DFT results

Within ωB97M-V//ωB97X-D3(BJ), the gas-phase dissociative ionization e⁻ + SnF4(thf) → SnF4 + THF⁺ + 2 e⁻ (thf: tetrahydrofuran) (remark: not checked against measurements) is found to have a thermodynamic threshold (T = 0 K) of 10.30 eV.
Within ωB97M-V//ωB97X-D3(BJ), the gas-phase dissociative ionization e⁻ + Hf(NEtMe)2 → Hf(NEtMe)⁺ + NEtMe + 2 e⁻ (remark: not checked against measurements) is found to have a thermodynamic threshold (T = 0 K) of 9.59 eV.
the gas-phase dissociative electron attachment e⁻ + WCp(CO)2 → W(CO)2⁻ + Cp was studied in PBE0-D3(BJ)//ωB97X-D3(BJ) (remark: not checked against measurements; a ground state's spin is unsure), where its thermodynamic threshold (T = 0 K) equals 3.23 eV.
the gas-phase dissociative ionization e⁻ + HfI(NMe2)3 → HfI(NMe2)2 + NMe2⁺ + 2 e⁻ was studied in PBE0-D3(BJ)//ωB97X-D3(BJ) (remark: not checked against measurements; a ground state's spin is unsure; the ion is taken intact, though it has a lower isomer), where its thermodynamic threshold (T = 0 K) equals 12.81 eV.
dissociative electron ionisation of isolated Co(CO)2(NO)(N2) (products: Co(CO)2(NO), N2⁺, 2 e⁻) was studied in ωB97M-V//ωB97X-D3(BJ) (remark: not checked against measurements; spin-contaminated), where its thermodynamic threshold (T = 0 K) equals 16.41 eV.
the gas-phase dissociative ionization e⁻ + AlMe3(NMe3) → AlMe3⁺ + NMe3 + 2 e⁻ was studied in PBE0-D3(BJ)//ωB97X-D3(BJ) (remark: not checked against measurements), where its thermodynamic threshold (T = 0 K) equals 9.89 eV.
Within r2SCAN-D4//ωB97X-D3(BJ), the gas-phase dissociative ionization e⁻ + BMe3(NCMe) → BMe3⁺ + MeCN + 2 e⁻ (NCMe: acetonitrile) (remark: not checked against measurements) is found to have a thermodynamic threshold (T = 0 K) of 9.65 eV.
Within CCSD(T)//ωB97X-D3(BJ), Br-atom loss on electron ionization of gaseous VBr4 (products: VBr3⁺ + Br + 2 e⁻) (remark: not checked against measurements; some of this molecule's thresholds have a large triples correction) is found to have a thermodynamic threshold (T = 0 K) of 11.29 eV.
Within B2GP-PLYP-D3(BJ)//ωB97X-D3(BJ), the gas-phase dissociative ionization e⁻ + Ni(C2Me2)(CO)3 → Ni(C2Me2)(CO)2 + CO⁺ + 2 e⁻ (C2Me2: 2-butyne) (remark: not checked against measurements) is found to have a thermodynamic threshold (T = 0 K) of 15.10 eV.
the gas-phase ion-pair formation e⁻ + SnCl4(OH2) → SnCl4⁻ + H2O⁺ + e⁻ was studied in r2SCAN-D4//ωB97X-D3(BJ) (remark: not checked against measurements), where its thermodynamic threshold (T = 0 K) equals 10.07 eV.
Within CCSD(T)//ωB97X-D3(BJ), the gas-phase dissociative electron attachment e⁻ + SeH(NMe2) → Se(NMe2) + H⁻ (remark: not checked against measurements) is found to have a thermodynamic threshold (T = 0 K) of 2.05 eV.
the Br⁻ + SnBr3⁺ ion-pair channel of gas-phase SnBr4 under electron impact was studied in PBE0-D3(BJ)//ωB97X-D3(BJ) (remark: not checked against measurements), where its thermodynamic threshold (T = 0 K) equals 7.91 eV.
the gas-phase ion-pair formation e⁻ + SiMe3(NHtBu) → SiMe2(NHtBu)⁺ + CH3⁻ + e⁻ was studied in B2GP-PLYP-D3(BJ)//ωB97X-D3(BJ) (remark: not checked against measurements), where its thermodynamic threshold (T = 0 K) equals 9.18 eV.
Within ωB97M-V//ωB97X-D3(BJ), Cl atom elimination from IrOCl4 upon gas-phase electron capture to leave the IrOCl3⁻ anion (remark: not checked against measurements; a ground state's spin is unsure) is found to have a thermodynamic threshold (T = 0 K) of -2.57 eV.
Within CCSD(T)//ωB97X-D3(BJ), the gas-phase dissociative ionization e⁻ + WF2Cl2 → WFCl2⁺ + F + 2 e⁻ (remark: not checked against measurements; a ground state's spin is unsure) is found to have a thermodynamic threshold (T = 0 K) of 13.26 eV.
the loss of Br⁻ from SnHBr2 on gas-phase electron attachment to leave neutral SnHBr was studied in ωB97M-V//ωB97X-D3(BJ) (remark: not checked against measurements), where its thermodynamic threshold (T = 0 K) equals -1.36 eV.
the F⁻ + TiF2(NH3)⁺ ion-pair channel of gas-phase TiF3(NH3) under electron impact was studied in r2SCAN-D4//ωB97X-D3(BJ) (remark: not checked against measurements), where its thermodynamic threshold (T = 0 K) equals 9.23 eV.
Within r2SCAN-D4//ωB97X-D3(BJ), the gas-phase dissociative ionization e⁻ + GaOF → GaF + O⁺ + 2 e⁻ (remark: not checked against measurements) is found to have a thermodynamic threshold (T = 0 K) of 16.68 eV.
the gas-phase dissociative ionization e⁻ + Ta(O)Me3 → Ta(O)Me2 + CH3⁺ + 2 e⁻ was studied in r2SCAN-D4//ωB97X-D3(BJ) (remark: not checked against measurements), where its thermodynamic threshold (T = 0 K) equals 13.48 eV.
Within ωB97M-V//ωB97X-D3(BJ), the gas-phase dissociative ionization e⁻ + Ge(vinyl)3 → Ge(vinyl)2⁺ + C2H3 + 2 e⁻ (remark: not checked against measurements) is found to have a thermodynamic threshold (T = 0 K) of 10.07 eV.
Within PBE0-D3(BJ)//ωB97X-D3(BJ), the Br⁻ + PO2⁺ ion-pair channel of gas-phase PO2Br under electron impact (remark: not checked against measurements) is found to have a thermodynamic threshold (T = 0 K) of 10.52 eV.
Within ωB97M-V//ωB97X-D3(BJ), the gas-phase dissociative ionization e⁻ + HfCpCl2 → HfCpCl⁺ + Cl + 2 e⁻ (remark: not checked against measurements) is found to have a thermodynamic threshold (T = 0 K) of 11.74 eV.
Within CCSD(T)//ωB97X-D3(BJ), Cl atom elimination from SiCl2(SH) upon gas-phase electron capture to leave the SiCl(SH)⁻ anion (remark: not checked against measurements) is found to have a thermodynamic threshold (T = 0 K) of 1.80 eV.
Within PBE0-D3(BJ)//ωB97X-D3(BJ), the gas-phase dissociative electron attachment e⁻ + GaF2(NH2) → GaF(NH2) + F⁻ (remark: not checked against measurements) is found to have a thermodynamic threshold (T = 0 K) of 2.02 eV.
the gas-phase dissociative electron attachment e⁻ + MoCp2(NH2)2 → MoCp(NH2)2 + Cp⁻ was studied in B2GP-PLYP-D3(BJ)//ωB97X-D3(BJ) (remark: not checked against measurements; a ground state's spin is unsure), where its thermodynamic threshold (T = 0 K) equals 0.96 eV.
electron-impact ion-pair formation from gas-phase MoH6 giving rearranged MoH5⁺ and H⁻ was studied in ωB97M-V//ωB97X-D3(BJ) (remark: not checked against measurements), where its thermodynamic threshold (T = 0 K) equals 9.14 eV.
the gas-phase dissociative ionization e⁻ + Ir(allyl)(CO) → Ir(allyl)⁺ + CO + 2 e⁻ was studied in CCSD(T)//ωB97X-D3(BJ) (remark: not checked against measurements), where its thermodynamic threshold (T = 0 K) equals 9.57 eV.
Within B2GP-PLYP-D3(BJ)//ωB97X-D3(BJ), I-atom loss on electron ionization of gaseous SiCl2I (products: SiCl2⁺ + I + 2 e⁻) (remark: not checked against measurements) is found to have a thermodynamic threshold (T = 0 K) of 10.95 eV.
Within ωB97M-V//ωB97X-D3(BJ), O-atom loss on electron ionization of gaseous TiOBr (products: TiBr⁺ + O + 2 e⁻) (remark: not checked against measurements; unsure, as CCSD(T) disagrees) is found to have a thermodynamic threshold (T = 0 K) of 13.81 eV.
the gas-phase dissociative electron attachment e⁻ + HfCl3(NEt2) → HfCl3⁻ + NEt2 was studied in B2GP-PLYP-D3(BJ)//ωB97X-D3(BJ) (remark: not checked against measurements), where its thermodynamic threshold (T = 0 K) equals 3.04 eV.
Within r2SCAN-D4//ωB97X-D3(BJ), dissociative electron ionisation of isolated RuCl3(OH) (products: RuCl3, OH⁺, 2 e⁻) (remark: not checked against measurements) is found to have a thermodynamic threshold (T = 0 K) of 15.64 eV.
Within B2GP-PLYP-D3(BJ)//ωB97X-D3(BJ), the gas-phase dissociative ionization e⁻ + ZnH(CF3) → Zn(CF3) + H⁺ + 2 e⁻ (remark: not checked against measurements) is found to have a thermodynamic threshold (T = 0 K) of 16.83 eV.